First-principles data

Formula  Case  Method  Remark  Result
Si(100)-(2×1) slab with one OH at the same end of every dimer in a row and one H at the opposite end  C atom (in CHF2; bonded to H and 2 F, and to O of the surface) of reacted CF2 (turned into CHF2 (with H from the slab, on O)), coverage = 0.85/nm2  PBEsol ΔSCF on r2SCAN+rVV10 geometries  not checked against measurements; other products may be lower; less sure, as electrons probably drifted into a level that the hole pulls down  C 1s core-level shift with respect to C bound to 2 F atoms in gaseous CF2 -2.97 eV
amorphous phase of In-Ga-Zn-O with 10:1:1 cation stoichiometry  In atom (bonded to 6 O; 2.84 Å from the defect) at interstitial H (charge -1; as a hydroxyl; nearest metals In at 2.6 Å, Ga at 2.7 Å, In at 2.7 Å, In at 2.7 Å and In at 2.8 Å)  LAK on r2SCAN geometries  such values missed their lab check, which had only other elements; a learned potential made the glass; it may ionize in a larger cell; metals trap two of the electrons, and in HSE06 such forms are almost never as stable as charge +1  QCC C_Q for In-115 226 MHz
amorphous phase of In-Ga-Zn-O with 1:3:2 cation stoichiometry  Zn atom (bonded to 5 O; 3.38 Å from the defect) at interstitial H (charge -1; as H on metal; nearest metals Ga at 1.6 Å, Zn at 2.0 Å, Ga at 2.6 Å, Ga at 2.9 Å and Ga at 3.0 Å)  r²SCAN  not checked against measurements; a learned potential made the glass; usually not the lowest form at this charge; without the cell's charged background, about 0.2 eV higher per unit of positive charge; with the core hole its sign may differ  Zn 1s binding energy shift in the initial-state approximation, relative to the Zn mean in the pristine film -0.43 eV; initial-state Zn 1s core-level binding energy shift relative to the same atom in the defect-free structure 0.09 eV
bare CoSi2(111), ending in a Si-Co-Si trilayer  B atom (in B2H5; bonded to 3 H and B, and to Si and Co of the surface) of reacted B2H6 (split into B2H5 (on Co and Si) and H (on Co)), coverage 0.91 per nm²  r2SCAN on r2SCAN+rVV10 geometries  other products may be lower  Bader atomic charge q(B) in the electronic ground state 0.57 e; Bader charge on core-ionised B, counting the hole's positive charge -0.76 e; Bader electrons gained by the adsorbate upon core-hole creation (overestimates the charge transfer) 0.94